Simulation summary

Ga3PAs2 in Pm, neutral missing arsenic atom (site 4 of 4), 24-atom cell, from the pure elements by r²SCAN → formation energy 3.46 eV
V2W in Fd-3m, neutral V-on-W antisite, 24-atom cell, W-rich by GGA-PBEsol → formation energy 0.32 eV
Sn2Se3 (tin sesquiselenide) in Cc, neutral missing selenium atom (site 2 of 3), 30-atom cell, Se-rich by r²SCAN → formation energy 0.93 eV
RhPt3Al4 in R3, neutral rhodium on the platinum site, 32-atom cell, from the pure elements by r2SCAN+SOC (remark: doubtful: it includes the strain energy of another functional's geometry) → formation energy 0.20 eV
NiCu15 in P-6m2, neutral oxygen interstitial defect, 48-atom cell, Cu-rich by GGA-PBEsol → formation energy 0.04 eV
ZrNbSb in Pnma, neutral Sb vacancy, 24-atom cell, from the pure elements by r²SCAN → formation energy 4.16 eV
Ba3ScFe2O9 in P-3m1, neutral Fe vacancy, 30-atom cell, from the pure elements by r2SCAN+rVV10 → formation energy 8.36 eV
In4NP3 in Pmm2, neutral phosphorus on the indium site (next to 1 N), 32-atom cell, from the pure elements by SevenNet-0 (machine-learned potential) → formation energy 0.08 eV
Na3Ca2TaO6 in Fddd, neutral Ca vacancy, 24-atom cell, from the pure elements by r²SCAN → formation energy 9.41 eV
In2Ga2STe3 in R3m, neutral gallium on the tellurium site (next to 6 Ga), 32-atom cell, from the pure elements by GGA-PBEsol (remark: doubtful) → formation energy 0.78 eV
Ba2SrBr6 in P31m, neutral interstitial barium, 27-atom cell, from the pure elements by LAK (remark: doubtful: it includes the strain energy of another functional's geometry) → formation energy 2.92 eV
SrIrNiZn in R3m, neutral missing strontium atom, 32-atom cell, from the pure elements by r²SCAN → formation energy 2.91 eV
Ti2RuAl3 in P63/mmc, neutral Ti vacancy, 36-atom cell, from the pure elements by GGA-PBEsol → formation energy 2.77 eV
In3Ga2As3Sb2 in I-4m2, neutral missing indium atom (next to 4 As), 30-atom cell, from the pure elements by TM (remark: doubtful: it includes the strain energy of another functional's geometry) → formation energy 2.97 eV
Co8Pt in I4/mmm, neutral missing cobalt atom (next to 11 Co and 1 Pt), 27-atom cell, Pt-rich by GGA-PBEsol → formation energy 2.00 eV
MgCd2SnO4 in Amm2, neutral interstitial magnesium, 32-atom cell, from the pure elements by r2SCAN+D3(BJ) (remark: doubtful: a label or description may not fit the structure that was computed) → formation energy -0.44 eV
Sc5As3 in P6_3/mcm, neutral missing arsenic atom, 32-atom cell, As-rich by r²SCAN → formation energy 4.60 eV
Ba8Rh3Ag in R-3m, neutral Ba vacancy (next to 1 Ag and 2 Rh), 24-atom cell, from the pure elements by r2SCAN+SOC (remark: doubtful: it includes the strain energy of another functional's geometry) → formation energy 1.38 eV
Ti10Al3Sb3 in P-62m, neutral missing antimony atom, 32-atom cell, from the pure elements by DFT-LDA (remark: doubtful: it includes the strain energy of another functional's geometry) → formation energy 4.53 eV
NaSnGaF6 in P312, neutral missing fluorine atom, 27-atom cell, from the pure elements by HSE → formation energy 5.46 eV
Ag2Cu3NiSn2 in Pmm2, neutral copper on the tin site (site 1 of 2), 32-atom cell, from the pure elements by PET-OMat-S (machine-learned potential) → formation energy 0.58 eV
Li3TaO4 (trilithium tantalate) in C2/m, neutral missing oxygen atom (next to 5 Li and 1 Ta), 48-atom cell, from the pure elements by r2SCAN+D3(BJ)-ATM → formation energy 6.31 eV
Mg2V2O7 (magnesium pyrovanadate) in C2/c, neutral missing oxygen atom (site 3 of 4), 44-atom cell, from the pure elements by r²SCAN → formation energy 5.77 eV
Sc3HfCu2 in P4/mmm, neutral missing copper atom, 24-atom cell, from the pure elements by N12 (remark: doubtful: it includes the strain energy of another functional's geometry) → formation energy 1.17 eV